With r2SCAN+D4, we obtain for the CdZn2Se3 (010) surface in #9 (18.4 Å film) an ionization energy of 5.90 eV.

With HSE, we obtain for Ag4SnSiS2Te4 in #8 a calculated VBM–CBM gap of 0.78 eV.